Calculated properties

Within PBEsol, a (11-20)-oriented KGdTe<sub>2</sub> surface (R-3m) (d<sub>slab</sub> = 8.9 Å) is found to have a surface formation energy of 0.50 J/m^2. The (001) surface of NbNiGe (I4/mmm) (19.3 Å film) was studied in HSEsol (remark: doubtful: it includes the strain energy of another functional's geometry), where its surface formation energy equals 2.22 J/m^2. Within PBEsol, a (0 1 0)-oriented Mg<sub>2</sub>Y<sub>3</sub>Au<sub>3</sub>Zn surface (Amm2) (d<sub>slab</sub> = 6.5 Å) is found to have a surface formation energy of 1.35 J/m^2. Within r²SCAN+rVV10, a (0 1 0)-oriented Ni<sub>5</sub>As<sub>2</sub> surface (Ibam) (d<sub>slab</sub> = 11.2 Å) is found to have a surface formation energy of 1.95 J/m^2. a (1 1 0)-oriented MgSc<sub>5</sub>Ir<sub>4</sub> surface (P4/mmm) (d<sub>slab</sub> = 4.4 Å) was studied in r²SCAN+D3(BJ), where its surface formation energy equals 1.82 J/m^2. Within LDA, a (1 0 0)-oriented MgNi<sub>2</sub>Si<sub>2</sub> surface (I4/mmm) (d<sub>slab</sub> = 11.4 Å) (remark: doubtful: it includes the strain energy of another functional's geometry) is found to have a surface formation energy of 1.61 J/m^2. Within SevenNet-0 (machine-learned potential), a (1 1 0)-oriented CdF<sub>2</sub> surface (P4<sub>2</sub>/mnm) (d<sub>slab</sub> = 7.2 Å) is found to have a surface formation energy of 0.34 J/m^2. Within MACE-MPA-0 (machine-learned potential), a (1 0 0)-oriented PuIr<sub>2</sub>Si<sub>2</sub> surface (P4/nmm) (d<sub>slab</sub> = 8.2 Å) (remark: not the ground state) is found to have a surface formation energy of 1.61 J/m^2.